DFT results

## slab model of the tetragonal HfO₂ (112) surface (P42/nmc, free-standing, 8 cation layers), HF adsorbed on both surfaces at 1 per 36 Å² each, indexed to lattice parameters 3.6, 3.6 and 5.2 Å
one-shot HSE06 on r2SCAN+rVV10 orbitals and geometries results
remark: this method missed its lab check; it may have no barrier to the lower form; sensitive to the arrangement of H; only metastable; the k-mesh can miss a band edge
bulk-referenced ionization potential (average of the two surfaces): 9.45 eV

## unsupported (110) slab of rutile GeO₂ (space group P42/mnm) containing 4 cation layers, double-sided adsorption, 1 H₂O per side per (2×1) cell of 36 Å²
one-shot HSE06 on r2SCAN+rVV10 orbitals and geometries results
remark: this method missed its lab check; sensitive to the arrangement of H; the k-mesh can miss a band edge
bulk-referenced ionization potential (average of the two surfaces): 8.27 eV

## a free-standing (010) film of 6 cation layers cut from monoclinic (P21/c) Hf0.5Zr0.5O2, Hf and Zr in alternate planes, with 1 × (O added as a peroxide) on each face per 27 Å² cell
HSE06 on r2SCAN+rVV10 geometries results
remark: not checked against measurements; the k-mesh can miss a band edge
E_vac − E_VBM averaged over both surfaces: 8.91 eV
χ (mean of both faces): 3.71 eV
calculated bandgap (counting any surface states): 5.2 eV

## slab model of the tetragonal ZrO₂ (112) surface (P42/nmc, free-standing, 16 cation layers), indices based on a 3.6 × 3.6 × 5.2 Å unit cell, bare surfaces
one-shot HSE06 on r2SCAN+rVV10 orbitals and geometries results
remark: this method missed its lab check; the k-mesh can miss a band edge
bulk-referenced ionization potential (average of the two surfaces): 7.78 eV

## free-standing fluorite (Fm-3m) CeO₂(100) slab with 8 cation layers, zero adsorbate coverage
one-shot HSE06 on r2SCAN+rVV10 orbitals and geometries results
remark: not checked against measurements; the k-mesh can miss a band edge
E_vac − E_VBM averaged over both surfaces: 7.79 eV

## free-standing brookite TiO₂(210) slab with 5 cation layers, indices based on a 9.2 × 5.4 × 5.1 Å unit cell, bare surfaces
one-shot HSE06 on r2SCAN+rVV10 orbitals and geometries results
remark: this method missed its lab check; the k-mesh can miss a band edge
bulk-referenced ionization potential (average of the two surfaces): 8.23 eV

## a free-standing (001) film of 4 cation layers cut from β (C2/m) Ga2O3, indexed on a 12.2 × 3.0 × 5.8 Å cell, bare
r2SCAN+rVV10 results
remark: the same calculation in HSE06 missed its lab check; it may have no barrier to the lower form; only metastable; the k-mesh can miss a band edge
bulk-referenced ionization potential on the side with the higher vacuum level: 9.48 eV
ionisation energy from the bulk band edge (face with the lower vacuum level): 8.06 eV

## free-standing (1̄11) slab of monoclinic (P21/c) ZrO₂ with 6 cation layers, bare, doped with 1 Ge for Zr per 44 Å² cell, dopants in the middle layers
r2SCAN+rVV10 results
remark: not checked against measurements; the k-mesh can miss a band edge
E_vac − E_VBM averaged over both surfaces: 6.82 eV
χ (mean of both faces): 3.08 eV
calculated bandgap (counting any surface states): 3.7 eV